DFT results

TPSS run on ordered PtTe0.5Se0.5 [No. 123] finished: electronic DOS in a window of about ±0.2 eV centered on the Fermi energy = 0.535 states/eV per atom, Fermi velocity averaged over the Fermi surface = 10.51 10⁵ m/s
r2SCAN+D3(BJ) run on ordered In0.125Ga0.875Se0.875S0.125 [No. 156], under biaxial strain of +3% in the (0001) plane finished: volume = 25.7 A^3/atom
MN12-L run on Au3NbS2Se2 [No. 35] finished: calculated lowest direct band-gap energy E_dir = 0.842 eV
LDA run on CCdMnSc2 [No. 123], in the Sc2MnAuC lattice (remark: doubtful) finished: electronic DOS in a window of about ±0.2 eV centered on the Fermi energy = 0.621 states/eV per atom
HSE06 run on ordered In0.25Al0.75Sb0.25As0.75 [No. 156], under biaxial strain of -2% in the (0001) plane finished: calculated E_gap = 1.23 eV
PET-OMAD-S (machine-learned potential) run on Al4As2NP [No. 156] finished: polycrystalline shear modulus in the Voigt-Reuss-Hill approximation = 28.46 GPa, Young's modulus (Voigt–Reuss–Hill average) = 76.96 GPa, c11 = 114.6 GPa, c12 = 80.74 GPa, c13 = 55.00 GPa, c33 = 173.3 GPa
MGGAC run on C3H20N4S10 [No. 42] finished: calculated lowest direct band-gap energy E_dir = 1.995 eV
sX-LDA run on A15 Nb3Pt finished: electronic DOS in a window of about ±0.2 eV centered on the Fermi energy = 0.927 states/eV per atom
GW (G0W0@HSE06) run on Ba2BiO6Sb [No. 148] finished: onset of the high-absorption region (α ≥ 10/μm) = 4.533 eV, power reflection coefficient at 589 nm = 13.07 %, index of refraction at 589 nm = 2.132, optical constant k at λ = 589 nm = 0.000, index of refraction at 193 nm = 2.420, optical constant k at λ = 193 nm = 1.065
rVV10 run on C14Cl8S2 [No. 14] finished: hole effective mass (harmonic mean over directions) = 1.906 m_0
PBEsol run on NiS4Y5 [No. 87] finished: bulk modulus = 94 GPa
PBEsol run on ordered Ba0.5Sr0.5Nb2O6 [No. 10], under biaxial strain of +1.2% in the (100) plane finished: electron effective mass = 0.75 m_0
HSE12s run on Bi2Ge2Se5, isolated sheet finished: electron affinity χ = 4.88 eV
GLLB-SC run on BaBiFSe2 [No. 129], [110] axis strained uniaxially by +1.5% finished: electron effective mass = 0.18 m_0
r²SCAN run on AlGaHfMgO6 [No. 146] finished: calculated lowest direct band-gap energy E_dir = 5.454 eV
vdW-DF2 run on AlGaS3 [No. 160] finished: calculated E_gap = 0.59 eV
RPA@r2SCAN run on V3MoN2 [P3m1] finished: E_f = -0.71 eV/atom
MACE-MPA-0 (machine-learned potential) run on AlNb15 [No. 221] finished: polycrystalline shear modulus in the Voigt-Reuss-Hill approximation = 18.65 GPa, Young's modulus (Voigt–Reuss–Hill average) = 53.89 GPa, c11 = 234.9 GPa, c12 = 128.2 GPa, c44 = 7.51 GPa, ν (Hill average) = 0.445
HSEsol run on As2CrMn [No. 31], under biaxial strain of +0.5% in the (100) plane (remark: doubtful: it relaxed to a cell whose proportions differ from the given one's by over 8%) finished: electronic DOS in a window of about ±0.2 eV centered on the Fermi energy = 0.241 states/eV per atom, near-EF spin polarization = 76.98 %, maximum local spin moment = 4.091 μB, strain energy per atom = 0.449 meV/atom, mean biaxial stress (tension positive) = 0.839 GPa
HSE06 run on Co3Fe8MnPd4 [No. 99] finished: net magnetization = 2.32 μB per atom
HSE03 run on SrMoS3 [Pm-3m], at 3 GPa finished: calculated E_gap = 0.00 eV
SevenNet-0 (machine-learned potential) run on C4Cr4NW [No. 166] finished: E_f = -0.04 eV/atom
SevenNet-0+D3(BJ) (machine-learned potential) run on carbon disulphide [No. 136], 4 GPa (remark: doubtful: it relaxed to a cell whose proportions differ from the given one's by over 8%) finished: bulk modulus = 31 GPa
r²SCAN run on Hf4N [No. 64] finished: electronic DOS in a window of about ±0.2 eV centered on the Fermi energy = 0.499 states/eV per atom